First-principles data

At the MACE-MPA-0 (machine-learned potential) level, trigonal GeSiC (P3m1) (-3% uniaxial strain along [0001]) shows a strain-induced change in total energy of 5.578 meV atom⁻¹ and a σ_uniaxial (tensile > 0) of -4.240 GPa.
According to HSE06, tetragonal Ir₂MnAl (P4/mmm) (remark: without LO-TO splitting) has a highest optical phonon frequency at Γ of 378 cm^-1.
At the HISS level, tetragonal MoNi (P4/mmm) (on the lattice of MoIr) (remark: doubtful: the cells may be in different spin or electronic states, so their differences needn't come from the stated change) shows a lowest ω_opt(Γ) (< 0 if imaginary) of 171.0 cm^-1.
At the PBEsol level, tetragonal MgCdPbZnSe₄ (I-4) shows an εs of 11.1.
According to r2SCAN, rhombohedral ordered In₀.₅Ga₀.₅N (R3m) (-1% biaxial strain in the (0001) plane) has a volume of 13.3 Å^3/atom.
According to RPA@r2SCAN, hexagonal V₄C₂PS (P-6m2) has a formation energy of -0.78 eV/atom.
At the r2SCAN level, triclinic Cs₂Bi₂O₅ (P1) (-0.75% uniaxial strain along [100]) (remark: doubtful: this method may have relaxed the cell to another structure than the given one) shows an εs of 10.3.
At the PBEsol level, rhombohedral Ga₂Al₃P₂Sb₃ (R3m) (at 1.5 GPa) shows a lowest ω_opt(Γ) (< 0 if imaginary) of 34.32 cm^-1.